Compound & Case & Method & Remark & log10 of the net turnover frequency in s⁻¹ at 150 °C, neglecting competing reactions & log10 of the net turnover frequency in s⁻¹ at 250 °C, neglecting competing reactions & log10 of the net turnover frequency in s⁻¹ at 350 °C, neglecting competing reactions \\
\hline
amorphous HfO2 surface bearing 6.7 OH groups per nm² & reaction Hf(NMe2)4 → HfC8H24N4(H)* (in which the surface's O-H bond parts, with what it took from the surface in brackets; Hf(NMe2)4 = tetrakis(dimethylamido)hafnium) at a full inhibitor layer of benzotriazole (bound by benzotriazole + OH* → C6H4N3* + H2O; 4.2 per nm²), 1.19 nm² cell, gas at 10 Pa & transition-state theory on HSE06-D3(BJ)//r2SCAN+rVV10 & not checked against measurements; a product has no bond to the surface, and might desorb; includes a rearrangement of the surface; one patch of a glass that a learned potential made; other bonds change too; the inhibitors move aside, over an unknown barrier; with estimated vibrations & -27.0 & -22.9 & -20.1 \\